transition-state theory on optB88-vdW//r²SCAN+rVV10 (no better than guessing on published processes) gives the initial uptake of MoO2Cl2 after the inhibitor butanethiol (100 Pa; a full layer wherever it stays) on Si(100)-(2×1), with one Cl on each dimer atom versus amorphous HfO2 with 6.7 OH per nm² (precursor at 10 Pa) (remark: r2SCAN+rVV10 missed its lab check on sticking probabilities; first steps on ideal surfaces, not a film's selectivity; one patch of a glass that a learned potential made; the limits are for a further step that takes 1 s or no time; this approach missed its lab check on selectivity) a lower limit of the log10 uptake rate ratio (Cl-terminated Si/HfO₂) at 250 °C of -13.8 and an upper limit of the log10 uptake rate ratio, Cl-terminated Si vs. HfO₂, at 250 °C of -3.8.